Relaxed structures from a DFT study of Al on Si's site at the Si core of the Frank partial of vacancy type in SiC (P63mc)

They can include metastable forms and reference structures, such as a clean host or a free molecule. Learned potentials proposed many of the starting structures, and made any amorphous part.

The defect in the dipole's cell (AlC360Si359, charge -1), relaxed in r2SCAN:
720
Lattice="15.9459 -19.0004 0.0069 16.0182 19.0004 0.1043 0 0 12.3107" pbc="T T T"
C 15.935 -9.074 0.031
Si 19.473 -8.434 0.048
C 14.196 -6.487 0.05
C 21.251 -8.998 0.052
C 19.48 -6.547 0.07
Si 15.983 -5.929 0.067
Si 21.236 -5.864 0.074
C 16.032 -4.059 0.102
C 21.251 -4.001 0.091
C 10.71 -3.707 0.067
Si 17.798 -3.435 0.107
Si 12.551 -3.336 0.102
C 17.875 -1.563 0.144
Si 21.352 -0.906 0.135
C 8.988 2.863 0.119
C 19.481 3.426 0.143
Si 21.241 3.994 0.136
Si 16.031 4.056 0.149
C 10.688 5.603 0.115
Si 7.116 5.745 0.066
C 16.009 5.93 0.121
C 21.27 5.858 0.1
Si 12.457 6.374 0.118
Si 17.77 6.571 0.113
C 7.126 7.652 0.065
C 12.467 8.252 0.096
C 17.767 8.465 0.09
Si 10.659 8.681 0.087
Si 15.991 9.078 0.09
C 10.662 10.561 0.066
C 12.693 -1.51 0.184
Si 10.982 -0.87 0.234
Si 16.136 -0.934 0.156
C 16.123 0.931 0.187
C 21.217 0.916 0.241
Si 14.389 1.55 0.204
Si 19.514 1.553 0.191
C 14.292 3.41 0.16
Si 10.733 3.744 0.153
C 11.043 0.918 0.292
Si 9.223 1.023 0.397
Si 6.354 0.231 1.223
C 4.492 -0.357 1.346
C 25.33 0.381 1.304
C 7.999 -3.316 1.406
C 2.628 -2.901 1.446
Si 4.456 -2.305 1.419
Si 0.787 0.323 1.429
C 16.782 -16.753 1.472
C 18.616 -14.201 1.521
C 13.231 -14.038 1.504
Si 15.027 -13.49 1.515
Si 20.404 -13.519 1.548
C 15.041 -11.57 1.544
C 9.729 -11.098 1.521
Si 13.283 -10.823 1.538
C 7.944 -8.385 1.503
Si 11.513 -8.147 1.54
C 6.165 -5.673 1.477
Si 7.97 -5.223 1.463
Si 24.245 -1.094 1.529
C 30.897 -0.307 1.543
Si 27.191 0.507 1.486
C 6.348 2.285 1.48
Si 2.661 2.877 1.471
C 20.4 -11.59 1.574
Si 18.606 -10.996 1.562
C 18.598 -9.097 1.581
C 13.265 -8.929 1.555
C 23.924 -8.75 1.601
Si 16.829 -8.456 1.577
Si 22.117 -8.307 1.596
C 16.845 -6.567 1.603
C 22.116 -6.44 1.609
C 11.52 -6.264 1.557
Si 18.612 -5.935 1.612
Si 13.34 -5.831 1.591
Si 23.864 -5.711 1.602
C 18.649 -4.062 1.639
C 13.399 -3.982 1.636
C 23.84 -3.896 1.6
Si 15.185 -3.417 1.647
Si 20.402 -3.399 1.639
Si 9.818 -3.011 1.609
Si 25.492 -2.977 1.596
C 29.112 -2.936 1.572
C 27.362 2.513 1.575
Si 29.177 3.021 1.583
Si 8.037 3.306 1.632
Si 23.866 3.784 1.601
C 8.028 5.216 1.618
C 23.926 5.647 1.594
Si 25.746 5.997 1.608
Si 9.776 6.096 1.646
Si 20.416 6.507 1.642
C 9.796 7.979 1.628
Si 7.981 8.373 1.606
C 15.122 8.422 1.634
C 20.416 8.393 1.622
Si 23.993 8.722 1.611
Si 13.329 8.941 1.631
Si 18.655 9.077 1.625
C 13.319 10.84 1.609
C 18.641 10.977 1.607
Si 11.51 11.299 1.603
Si 22.202 11.416 1.603
Si 16.858 11.633 1.605
C 11.496 13.212 1.59
C 16.841 13.555 1.585
Si 13.216 14.089 1.584
Si 18.638 14.174 1.578
Si 14.971 16.755 1.559
C 15.279 -1.553 1.693
C 20.497 -1.54 1.677
Si 13.553 -0.915 1.721
Si 18.739 -0.933 1.687
C 18.696 0.931 1.739
Si 16.961 1.562 1.726
C 11.679 3.32 1.704
C 16.893 3.439 1.691
C 22.073 3.372 1.666
Si 13.41 3.989 1.694
Si 18.642 4.055 1.683
C 13.371 5.84 1.661
C 18.639 5.933 1.655
Si 15.125 6.536 1.656
C 9.951 -1.18 1.802
C 13.568 0.926 1.753
Si 11.829 1.506 1.806
Si 22.181 1.506 1.75
C 8.765 -0.069 2.045
C 7.282 -0.559 2.61
Si 7.18 -2.51 2.9
Si 3.564 0.305 2.919
Al 24.532 1.209 2.878
C 14.04 -16.694 3.011
Si 15.868 -16.1 3.017
C 15.912 -14.173 3.049
Si 12.377 -13.3 3.047
Si 8.846 -7.849 3.042
C 8.833 -5.948 3.019
Si 5.312 -4.947 3.008
C 5.346 -3.002 2.968
C 1.719 -0.325 2.957
C 3.585 2.237 3.001
Si 5.402 2.907 3.027
Si 17.71 -13.557 3.063
C 17.716 -11.637 3.094
C 12.383 -11.383 3.072
Si 15.941 -10.97 3.088
Si 21.263 -10.886 3.122
Si 10.635 -10.57 3.062
C 15.935 -9.073 3.109
C 21.251 -8.999 3.129
C 10.6 -8.676 3.072
Si 14.178 -8.366 3.101
Si 19.473 -8.433 3.126
Si 24.798 -8.041 3.141
C 14.197 -6.487 3.127
C 19.482 -6.546 3.148
C 24.8 -6.173 3.14
Si 15.983 -5.928 3.145
Si 10.661 -5.571 3.095
Si 26.522 -5.266 3.136
C 10.71 -3.707 3.144
Si 23 -3.305 3.139
C 26.496 -3.343 3.131
Si 28.16 -2.331 3.108
C 23.178 -1.405 3.121
C 28.075 -0.279 3.059
Si 29.959 0.351 3.082
C 24.674 3.128 3.125
Si 26.517 3.313 3.124
C 5.382 4.87 3.08
C 26.601 5.248 3.142
Si 7.116 5.745 3.144
Si 23.075 6.328 3.145
C 7.126 7.652 3.142
C 23.075 8.207 3.149
C 10.663 10.561 3.144
C 21.303 10.849 3.144
C 15.974 10.981 3.148
Si 14.174 11.553 3.144
Si 19.538 11.587 3.142
C 14.147 13.493 3.126
C 19.528 13.508 3.121
Si 15.928 14.188 3.121
C 15.904 16.116 3.1
Si 17.727 16.751 3.087
Si 21.238 -5.862 3.151
C 16.033 -4.058 3.18
C 21.258 -3.996 3.169
Si 17.798 -3.435 3.184
Si 12.55 -3.336 3.179
C 17.877 -1.563 3.221
Si 16.137 -0.934 3.233
Si 21.381 -0.899 3.216
C 8.988 2.863 3.197
C 14.293 3.41 3.238
C 19.492 3.425 3.225
Si 10.733 3.744 3.231
Si 21.252 3.984 3.21
Si 16.033 4.056 3.226
C 10.688 5.603 3.193
C 16.009 5.93 3.199
C 21.275 5.852 3.183
Si 12.457 6.374 3.195
Si 17.771 6.571 3.19
C 12.467 8.252 3.174
C 17.767 8.464 3.168
Si 10.659 8.681 3.164
Si 21.321 8.956 3.157
Si 15.991 9.078 3.168
C 12.692 -1.511 3.261
Si 10.982 -0.871 3.312
C 16.126 0.93 3.264
C 21.317 0.932 3.333
Si 14.392 1.55 3.281
Si 19.568 1.556 3.276
C 11.043 0.918 3.37
Si 9.223 1.023 3.475
Si 6.353 0.231 4.301
C 4.492 -0.357 4.424
C 16.782 -16.753 4.55
Si 7.97 -5.223 4.54
C 7.999 -3.316 4.484
C 2.628 -2.901 4.524
Si 4.456 -2.306 4.496
Si 0.787 0.323 4.507
C 25.338 0.401 4.541
Si 2.661 2.877 4.548
C 18.616 -14.201 4.598
C 13.233 -14.037 4.582
Si 15.028 -13.489 4.593
Si 20.404 -13.519 4.626
C 15.041 -11.569 4.621
C 9.73 -11.096 4.598
Si 18.606 -10.996 4.64
Si 13.284 -10.823 4.615
C 13.265 -8.929 4.633
C 7.944 -8.384 4.581
Si 11.513 -8.147 4.617
C 11.52 -6.264 4.634
C 6.165 -5.673 4.555
Si 24.258 -1.102 4.643
C 30.898 -0.307 4.624
Si 27.204 0.51 4.596
C 6.348 2.285 4.557
Si 14.972 16.755 4.637
C 20.4 -11.589 4.652
C 18.598 -9.096 4.658
C 23.924 -8.75 4.679
Si 16.83 -8.456 4.654
Si 22.117 -8.306 4.673
C 16.845 -6.567 4.68
C 22.117 -6.44 4.687
Si 18.612 -5.934 4.69
Si 13.34 -5.831 4.669
Si 23.865 -5.713 4.679
C 18.65 -4.062 4.716
C 13.399 -3.982 4.714
C 23.843 -3.897 4.678
Si 15.185 -3.417 4.724
Si 20.403 -3.398 4.714
Si 9.818 -3.011 4.686
Si 25.497 -2.985 4.672
C 29.113 -2.936 4.651
C 20.501 -1.537 4.749
C 27.368 2.517 4.652
Si 29.182 3.024 4.658
Si 8.037 3.306 4.709
Si 23.879 3.803 4.66
C 8.028 5.216 4.696
C 23.927 5.657 4.681
C 13.371 5.84 4.739
C 18.64 5.933 4.733
Si 25.749 6.002 4.683
Si 9.776 6.096 4.723
Si 15.125 6.536 4.733
Si 20.417 6.507 4.719
C 9.796 7.979 4.706
Si 7.981 8.373 4.684
C 15.122 8.422 4.711
C 20.416 8.393 4.7
Si 23.993 8.723 4.689
Si 13.329 8.941 4.708
Si 18.655 9.077 4.702
C 13.319 10.84 4.687
C 18.641 10.977 4.685
Si 11.51 11.299 4.681
Si 22.202 11.416 4.681
Si 16.858 11.633 4.682
C 11.496 13.212 4.67
C 16.841 13.555 4.663
Si 13.217 14.089 4.662
Si 18.638 14.174 4.655
C 15.279 -1.553 4.77
Si 13.552 -0.915 4.798
Si 18.742 -0.933 4.76
C 13.568 0.926 4.829
C 18.71 0.931 4.808
Si 16.969 1.562 4.797
C 11.679 3.32 4.781
C 16.896 3.439 4.768
C 22.09 3.366 4.764
Si 13.41 3.989 4.771
Si 18.645 4.055 4.761
C 9.95 -1.18 4.88
Si 11.829 1.506 4.883
Si 22.19 1.52 4.934
C 8.764 -0.069 5.122
C 7.282 -0.559 5.687
Si 24.512 1.266 5.932
C 5.346 -3.002 6.046
Si 7.18 -2.51 5.978
C 1.72 -0.325 6.035
Si 3.564 0.305 5.997
C 14.042 -16.692 6.089
Si 15.87 -16.099 6.095
C 15.913 -14.172 6.127
Si 17.71 -13.556 6.141
Si 12.379 -13.298 6.125
C 12.383 -11.382 6.15
Si 10.635 -10.569 6.14
C 10.6 -8.676 6.15
Si 8.846 -7.849 6.119
C 8.833 -5.948 6.097
Si 5.313 -4.947 6.086
C 28.089 -0.274 6.147
C 3.585 2.237 6.079
Si 5.402 2.907 6.105
C 17.716 -11.637 6.171
Si 15.941 -10.969 6.165
Si 21.263 -10.886 6.199
C 15.935 -9.073 6.186
C 21.252 -8.998 6.207
Si 14.178 -8.366 6.179
Si 19.473 -8.434 6.204
Si 24.798 -8.041 6.22
C 14.197 -6.487 6.205
C 19.481 -6.547 6.226
C 24.8 -6.172 6.218
Si 15.983 -5.929 6.222
Si 21.237 -5.864 6.228
Si 10.662 -5.571 6.173
Si 26.522 -5.265 6.216
C 21.255 -3.999 6.247
C 10.71 -3.707 6.222
Si 22.995 -3.314 6.217
C 26.497 -3.338 6.211
Si 28.164 -2.331 6.188
C 23.162 -1.424 6.197
Si 29.966 0.352 6.166
C 24.697 3.094 6.186
Si 26.542 3.322 6.196
C 5.382 4.87 6.158
C 26.6 5.249 6.219
Si 7.116 5.745 6.222
Si 23.073 6.333 6.223
C 7.126 7.652 6.22
C 23.074 8.21 6.228
C 17.767 8.464 6.245
Si 10.659 8.681 6.242
Si 21.32 8.957 6.235
Si 15.991 9.078 6.245
C 10.663 10.561 6.222
C 21.303 10.849 6.222
C 15.974 10.981 6.225
Si 14.174 11.553 6.222
Si 19.538 11.587 6.22
C 14.147 13.493 6.204
C 19.528 13.508 6.198
Si 15.928 14.188 6.199
C 15.905 16.116 6.178
Si 17.727 16.751 6.165
C 16.033 -4.059 6.257
Si 17.798 -3.435 6.26
Si 12.55 -3.336 6.257
C 17.877 -1.563 6.295
C 12.692 -1.511 6.338
Si 16.137 -0.934 6.308
Si 21.368 -0.91 6.297
C 16.128 0.931 6.336
C 8.987 2.863 6.274
C 14.293 3.41 6.314
C 19.491 3.424 6.305
Si 10.733 3.744 6.308
Si 21.25 3.991 6.296
Si 16.033 4.056 6.303
C 10.687 5.603 6.271
C 16.009 5.93 6.276
C 21.274 5.855 6.262
Si 12.457 6.374 6.273
Si 17.771 6.571 6.267
C 12.467 8.252 6.252
Si 10.981 -0.871 6.389
C 11.042 0.918 6.446
C 21.285 0.919 6.435
Si 14.392 1.55 6.356
Si 19.548 1.552 6.361
Si 9.223 1.023 6.552
Si 6.354 0.231 7.378
C 4.493 -0.357 7.501
C 16.782 -16.753 7.628
C 6.165 -5.672 7.633
Si 7.97 -5.223 7.618
C 7.999 -3.316 7.562
C 2.629 -2.902 7.601
Si 4.456 -2.306 7.574
Si 0.789 0.323 7.586
C 25.257 0.469 7.55
C 6.348 2.285 7.635
Si 2.662 2.877 7.626
C 18.616 -14.201 7.676
C 13.232 -14.037 7.66
Si 15.029 -13.489 7.67
Si 20.404 -13.519 7.704
C 15.041 -11.569 7.699
C 20.4 -11.589 7.73
C 9.729 -11.097 7.676
Si 18.606 -10.996 7.717
Si 13.284 -10.823 7.693
C 18.598 -9.097 7.736
C 13.265 -8.929 7.711
Si 16.829 -8.456 7.732
C 7.945 -8.384 7.659
Si 11.513 -8.147 7.695
C 11.52 -6.264 7.712
Si 13.34 -5.831 7.746
C 29.113 -2.936 7.73
Si 24.229 -1.094 7.71
C 30.901 -0.307 7.704
Si 27.185 0.529 7.655
C 27.366 2.522 7.729
Si 29.184 3.025 7.737
Si 23.878 3.797 7.741
C 11.496 13.213 7.748
C 16.842 13.555 7.74
Si 13.217 14.089 7.741
Si 18.638 14.174 7.733
Si 14.973 16.755 7.716
C 23.924 -8.749 7.757
Si 22.118 -8.306 7.751
C 16.844 -6.567 7.758
C 22.118 -6.439 7.765
Si 18.611 -5.936 7.767
Si 23.866 -5.709 7.758
C 18.647 -4.064 7.794
C 13.399 -3.982 7.791
C 23.846 -3.892 7.757
Si 15.184 -3.417 7.801
Si 20.399 -3.402 7.793
Si 9.818 -3.011 7.764
Si 25.497 -2.971 7.752
C 15.278 -1.553 7.845
C 20.492 -1.543 7.828
Si 18.734 -0.935 7.838
Si 8.037 3.306 7.787
C 16.893 3.439 7.845
C 22.09 3.362 7.84
Si 13.409 3.989 7.848
Si 18.641 4.056 7.839
C 8.028 5.216 7.773
C 23.93 5.648 7.751
C 13.37 5.84 7.816
C 18.638 5.933 7.81
Si 25.751 6.002 7.761
Si 9.776 6.096 7.801
Si 15.125 6.536 7.81
Si 20.414 6.509 7.797
C 9.796 7.979 7.784
Si 7.981 8.373 7.761
C 15.122 8.423 7.788
C 20.416 8.393 7.777
Si 23.992 8.724 7.767
Si 13.328 8.941 7.786
Si 18.655 9.078 7.78
C 13.318 10.84 7.764
C 18.641 10.977 7.762
Si 11.51 11.299 7.759
Si 22.202 11.416 7.758
Si 16.858 11.633 7.76
Si 13.552 -0.915 7.874
C 13.566 0.926 7.904
C 18.692 0.929 7.887
Si 16.958 1.562 7.875
C 11.678 3.32 7.858
C 9.951 -1.18 7.957
Si 11.828 1.506 7.959
Si 22.166 1.515 8.024
C 8.765 -0.069 8.2
C 7.282 -0.559 8.765
Si 24.472 1.279 9.033
C 5.346 -3.002 9.124
Si 7.18 -2.509 9.056
C 1.722 -0.325 9.113
Si 3.566 0.305 9.074
C 14.04 -16.692 9.167
Si 15.87 -16.099 9.173
C 15.912 -14.173 9.205
Si 17.71 -13.557 9.219
Si 12.379 -13.299 9.204
C 17.716 -11.637 9.249
C 12.383 -11.383 9.228
Si 15.941 -10.97 9.243
Si 10.635 -10.57 9.218
C 10.6 -8.676 9.228
Si 8.847 -7.848 9.197
C 8.833 -5.947 9.175
Si 5.313 -4.947 9.164
C 28.059 -0.271 9.214
Si 29.958 0.354 9.239
C 3.586 2.237 9.156
Si 5.402 2.907 9.182
C 5.382 4.87 9.235
Si 17.728 16.751 9.243
Si 21.263 -10.886 9.277
C 15.935 -9.074 9.264
C 21.252 -8.998 9.285
Si 14.177 -8.366 9.257
Si 19.473 -8.434 9.281
Si 24.798 -8.04 9.298
C 14.196 -6.488 9.283
C 19.481 -6.547 9.303
C 24.8 -6.171 9.296
Si 15.982 -5.929 9.3
Si 21.237 -5.864 9.306
Si 10.662 -5.571 9.251
Si 26.52 -5.264 9.293
C 16.031 -4.059 9.334
C 21.253 -4 9.324
C 10.71 -3.707 9.299
Si 17.796 -3.437 9.338
Si 12.551 -3.336 9.335
Si 22.992 -3.312 9.296
C 26.493 -3.337 9.289
Si 28.158 -2.331 9.264
C 23.152 -1.419 9.274
C 24.695 3.1 9.264
Si 26.539 3.323 9.278
C 26.6 5.249 9.297
C 10.688 5.603 9.348
Si 7.116 5.745 9.299
C 21.273 5.854 9.337
Si 23.074 6.326 9.301
Si 17.769 6.572 9.345
C 7.126 7.652 9.298
C 23.075 8.205 9.305
C 12.467 8.252 9.329
C 17.766 8.465 9.323
Si 10.659 8.681 9.32
Si 21.321 8.956 9.312
Si 15.991 9.078 9.323
C 10.662 10.561 9.3
C 21.304 10.849 9.3
C 15.973 10.981 9.303
Si 14.174 11.552 9.299
Si 19.538 11.587 9.297
C 14.148 13.492 9.281
C 19.529 13.508 9.276
Si 15.928 14.188 9.276
C 15.906 16.116 9.256
C 17.871 -1.565 9.373
C 12.693 -1.51 9.416
Si 16.133 -0.934 9.386
Si 21.355 -0.911 9.375
C 16.117 0.93 9.412
Si 14.386 1.55 9.433
Si 19.528 1.552 9.438
C 8.988 2.863 9.352
C 14.29 3.41 9.391
C 19.487 3.424 9.381
Si 10.733 3.744 9.386
Si 21.247 3.989 9.375
Si 16.029 4.057 9.38
C 16.008 5.931 9.353
Si 12.457 6.374 9.351
Si 10.982 -0.87 9.467
C 11.044 0.918 9.524
C 21.254 0.916 9.507
Si 9.224 1.023 9.63
Si 6.354 0.231 10.456
C 7.999 -3.316 10.639
C 4.493 -0.357 10.579
C 25.24 0.476 10.618
C 16.782 -16.753 10.705
C 13.231 -14.038 10.738
Si 15.028 -13.489 10.748
C 7.945 -8.385 10.736
C 6.165 -5.673 10.71
Si 7.97 -5.223 10.696
C 2.629 -2.902 10.679
Si 4.456 -2.305 10.652
Si 0.789 0.323 10.661
Si 27.173 0.529 10.735
C 6.348 2.285 10.713
Si 2.661 2.877 10.704
C 18.616 -14.201 10.754
Si 20.404 -13.519 10.781
C 15.041 -11.57 10.777
C 20.4 -11.589 10.807
C 9.729 -11.098 10.754
Si 18.606 -10.997 10.795
Si 13.283 -10.823 10.771
C 18.597 -9.097 10.814
C 13.265 -8.929 10.788
C 23.924 -8.749 10.835
Si 16.829 -8.457 10.81
Si 22.118 -8.306 10.829
Si 11.513 -8.147 10.773
C 16.844 -6.568 10.835
C 22.117 -6.439 10.843
C 11.52 -6.264 10.79
Si 18.61 -5.936 10.845
Si 13.34 -5.831 10.824
Si 23.866 -5.708 10.836
C 23.844 -3.891 10.834
Si 9.818 -3.011 10.842
Si 25.494 -2.967 10.831
C 29.112 -2.936 10.804
Si 24.223 -1.088 10.786
C 30.901 -0.307 10.775
C 27.363 2.52 10.807
Si 29.181 3.023 10.816
Si 23.874 3.79 10.829
C 23.929 5.644 10.83
Si 25.75 5.999 10.842
Si 7.981 8.373 10.839
Si 23.992 8.722 10.845
C 13.318 10.84 10.842
C 18.641 10.977 10.84
Si 11.51 11.299 10.836
Si 22.202 11.416 10.836
Si 16.857 11.633 10.838
C 11.496 13.213 10.824
C 16.842 13.555 10.818
Si 13.217 14.089 10.817
Si 18.638 14.174 10.811
Si 14.972 16.755 10.791
C 18.645 -4.065 10.871
C 13.399 -3.982 10.869
Si 15.185 -3.417 10.879
Si 20.397 -3.404 10.87
C 15.279 -1.553 10.925
C 20.484 -1.547 10.904
Si 18.729 -0.935 10.916
Si 8.037 3.306 10.865
C 11.678 3.32 10.937
C 16.888 3.44 10.921
C 22.085 3.36 10.914
Si 13.409 3.989 10.927
Si 18.636 4.058 10.915
C 8.028 5.216 10.851
C 13.37 5.84 10.894
C 18.637 5.935 10.886
Si 9.776 6.096 10.879
Si 15.125 6.536 10.889
Si 20.413 6.511 10.873
C 9.796 7.979 10.861
C 15.122 8.423 10.867
C 20.415 8.395 10.854
Si 13.328 8.941 10.864
Si 18.654 9.078 10.857
C 9.951 -1.179 11.035
Si 13.553 -0.915 10.953
C 13.568 0.927 10.985
C 18.671 0.928 10.959
Si 11.829 1.506 11.038
Si 16.947 1.563 10.95
Si 22.151 1.507 11.082
C 8.765 -0.069 11.278
C 7.283 -0.559 11.843
Si 7.181 -2.509 12.133
C 14.04 -16.693 12.244
Si 5.313 -4.947 12.241
C 5.346 -3.002 12.201
C 1.719 -0.325 12.19
Si 3.564 0.305 12.152
Si 24.459 1.257 12.161
C 3.585 2.237 12.234
Si 15.869 -16.099 12.25
C 15.912 -14.173 12.282
Si 17.71 -13.557 12.296
Si 12.376 -13.301 12.282
C 17.716 -11.637 12.327
C 12.382 -11.384 12.305
Si 15.94 -10.97 12.321
Si 10.634 -10.571 12.296
C 10.6 -8.676 12.305
Si 14.178 -8.366 12.334
Si 8.846 -7.849 12.275
C 8.833 -5.948 12.253
Si 10.662 -5.571 12.328
Si 28.161 -2.329 12.339
C 23.146 -1.422 12.348
C 28.087 -0.273 12.28
Si 29.963 0.353 12.31
Si 5.402 2.907 12.26
C 24.692 3.089 12.348
C 5.382 4.87 12.313
C 15.905 16.116 12.333
Si 17.727 16.751 12.32
Si 21.263 -10.886 12.355
Si 24.798 -8.04 12.375
C 24.8 -6.171 12.373
Si 26.521 -5.263 12.37
Si 22.99 -3.312 12.373
C 26.495 -3.337 12.364
Si 26.533 3.315 12.359
C 26.598 5.245 12.376
Si 23.073 6.327 12.38
C 23.074 8.206 12.381
Si 21.321 8.956 12.39
C 21.303 10.848 12.377
C 15.974 10.981 12.381
Si 14.174 11.553 12.377
Si 19.538 11.587 12.375
C 14.148 13.493 12.359
C 19.529 13.508 12.354
Si 15.928 14.188 12.354
